Computed values

F-covered amorphous Al$_{2}$O$_{3}$ (7.2 F atoms/nm²), reaction Al* + 3 F* + SiH4(g) → Al vacancy + AlHF2(g) + SiH3F(g) at a top Al atom (originally bonded to 2 O and 2 F), surface unit cell of 1.11 nm²
functional: rev-vdW-DF2//r2SCAN+rVV10
remark: r2SCAN+rVV10 missed its lab check on which materials etch; one patch of a glass that a learned potential made; the surface is metastable, as it has a lower form
energy of the overall reaction per atom removed: 3.18 eV